First-principles data

Experimentally, CuCrSnSe4 (cubic, Fd-3m) has a density of 6.01 g/cm³ (X-ray density). DFT (r2SCAN) gives CuCrSnSe4 (Imma) a crystallographic density D_x of 5.91 g/cm3, a formation energy ΔE_cp relative to the most competing phases of -18 meV per atom and a cohesive energy per atom of 3.53 eV/atom.